compound; space group; system; method; remark; result
gas-phase product complex of the ligand metathesis Co(acac)2 + SiH₂I₂ → Co(acac)I + SiH₂IOC(CH₃)(CHC(CH₃)(O)); -; "quartet; acac: acetylacetonate"; ωB97X-D3(BJ); -; "d(Si–O) for the bond formed by the reaction 1.71 Å; Mayer bond index of the Si-O bond that the reaction creates 1.61"
amorphous In-Zn oxide (In:Zn = 1:1); -; "Zn atom (bonded to 4 O; 2.40 Å from the defect) at interstitial H (charge +1; as a hydroxyl; nearest metals In at 2.4 Å, Zn at 2.4 Å, In at 2.7 Å, Zn at 2.7 Å and In at 2.7 Å)"; DFT (r2SCAN); "such values missed their lab check; a learned potential made the glass"; "⁶⁷Zn quadrupole coupling constant (C_Q) 18.1 MHz; quadrupolar asymmetry 0.83"
hexagonal AuSn; P6₃/mmc, #194; NiAs-type structure, in shear on (10-10) along [-12-10], other stresses relaxed; RPBE; the structure may change to another form before the highest stress; "Cauchy shear stress at 22.8% shear strain 1.80 GPa; Cauchy shear stress at 24.5% shear strain 1.84 GPa; Cauchy shear stress at 28% shear strain 2.05 GPa"
monoclinic ZrO2; P21/c; Ge on Zr's site next to Y on Zr's site, charge 0, spin 1/2, about C1 symmetry, nucleus: Zr with 7 O at 2.02 to 2.36 Å, 2.12 Å from the atom with the most spin; PBEsol on HSE06 geometries; a lower, rearranged state exists; "⁹¹Zr quadrupole coupling constant C_Q -40.6 MHz; spin density integrated over the atom's Voronoi cell -0.012 electrons"
clean GaAs(110); -; Al atom (bonded to O and 2 C, and to As of the surface) of intact adsorbed AlMe2(OiPr), coverage 0.74 per nm²; r2SCAN on r2SCAN+rVV10 geometries; -; "ground-state QTAIM charge of Al 2.29 e; Bader charge of Al with the core hole (hole charge included) 2.17 e; increase in the adsorbate's Bader electron population with the core hole (an overestimate of the charge transfer) 0.55"
gas-phase protonolysis TS for WClF₅ + HCl → WCl₂F₄ + HF; -; singlet path; ωB97X-D3(BJ); -; "magnitude of the imaginary vibrational frequency 501 cm^-1; Hirshfeld charge of the first reactant fragment -0.04 e"
one Ta atom adsorbed on the Co(0001) slab with an applied equibiaxial tensile strain of 3%; -; -; r2SCAN+rVV10; not checked against measurements; hopping barrier along the easiest diffusion direction 0.299 eV
a-In-Ga-O (cation ratio In:Ga = 3:1); -; "Ga atom (bonded to 4 O; 3.95 Å from the defect) at interstitial H (charge +1; as a hydroxyl; nearest metals Ga at 2.4 Å, In at 2.6 Å, In at 2.7 Å, In at 3.4 Å and In at 3.6 Å)"; HSE06 on r2SCAN geometries; "such values missed their lab check; a learned potential made the glass; the sign means little, as η is near 1"; C_Q(⁷¹Ga) -19.9 MHz
non-crystalline In–Ga–Zn oxide with [In]:[Ga]:[Zn] = 1:1:4; -; "O atom (of a hydroxyl; neighbours Ga at 1.92 Å (which has 5 O), Zn at 2.00 Å (4 O), In at 2.35 Å (6 O); H at 1.008 Å; 1.01 Å from the defect) at interstitial H (charge +1; as a hydroxyl; nearest metals Zn at 2.4 Å, Ga at 2.4 Å, Zn at 2.6 Å, In at 2.7 Å and Ga at 2.8 Å), 1 eV broadening, energy scale calibrated to ZnO's measured peak"; r2SCAN with a full core hole; "not checked against measurements; a learned potential made the glass; includes a lasting rearrangement of the glass"; "absolute height of the 1st of 3 peaks in the oxygen K-edge absorption spectrum 0.98 Mb; σ_peak (O K-edge, 2nd of 3 peaks) 1.53 Mb; O K-edge XANES peak cross-section (peak 3 of 3) 0.41 Mb"
first transition state in the aqueous cleavage of the Si-N bond of SiF2-NH in the ring SiF2NH(SiH2NH)2 (a cluster model of silicon nitride) by water (helped by H3PO4); -; "3 further explicit waters, etchant at 1 mol/L, associative path; at this point: Si-O forms"; ωB97M-V/SMD//B3LYP-D4; the vibrations don't confirm a saddle; "Wiberg bond index of the Si–N bond to the leaving group 0.76; central Si atomic charge (IAO) 1.93 e; IAO atomic charge on the departing N atom -1.19 e; Wiberg bond index (WBI) for the incipient Si–O bond 0.12"
trigonal Ta₂C; P-3m1, #164; palladium-on-tantalum substitution, rich limits set by the pure elements or spontaneous vacancies, ignoring other compounds; PBEsol on r2SCAN geometries; not checked against measurements; "defect formation energy of dissolved Pd, Ta-rich chemical potentials, bulk Pd reference 2.50 eV; defect formation energy of dissolved Pd, C-rich chemical potentials, bulk Pd reference 1.50 eV"
CoSi2; Fm-3m; fluorite-type structure, in shear on (110) along [001], other stresses relaxed; RPBE; past the first instability in r2SCAN; "Cauchy shear stress at 24.5% shear strain 14.1 GPa; Cauchy shear stress at 28% shear strain 16.6 GPa; Cauchy shear stress at 31.5% shear strain 18.4 GPa; Cauchy shear stress at 33.6% shear strain 18.5 GPa; Cauchy shear stress at 35% shear strain 18.5 GPa; Cauchy shear stress at 36.8% shear strain 18.0 GPa"
cubic Ta; Im-3m, #229; Ta-site Ni impurity at the screw dislocation (b = 1/2⟨111⟩), Burgers vector 1/2⟨111⟩, line along ⟨111⟩, one defect per 8.5 Å of line; DFT-PBEsol; -; "d_NN(Ni) in the bulk 2.79 Å; Löwdin atomic charge on Ni (bulk) 0.50 e"
clean InP(110); -; F atom (bonded to P of the surface) of reacted SF6 (split into F3S (with no bond to the surface), 2 × F (on In) and F (on P)), coverage 0.68 per nm²; r2SCAN+rVV10; other products may be lower; "length of the F-P bond to the substrate 1.63 Å; z − z(top heavy atom of the adsorbate-free surface) 0.9 Å"
N in fcc Cu (at the Σ7 (321)[-111] STGB); -; interstitial, 1.05 solute atoms per nm²; r2SCAN + Landauer transport; "this method missed its lab check on pure metals' clean boundaries; may not be converged"; "solute-induced increase in specific grain boundary resistance 0.154 fΩ m²; Sharvin-corrected specific resistance 0.311 fΩ m²; mean probability of electron backscattering at the interface 26.2 %; areal Landauer conductance 0.8442 ×10¹⁵ S/m²"
α-cristobalite SiO₂(101) surface with 4.9 single silanol groups per nm²; -; "O atom (in CHMnO2; bonded to C and Mn) of the adsorbed product of the step O-Mn(EtCp)* + HCOOH → O-Mn(O2CH)* + EtCpH (earlier: Mn(EtCp)2 binds at O-H and loses EtCp as EtCpH), coverage 0.61 per nm²"; r2SCAN+rVV10; the product may have lower forms; "d_O-C 1.28 Å; d_O-Mn 2.00 Å; z − z(top heavy atom of the adsorbate-free surface) 1.9 Å"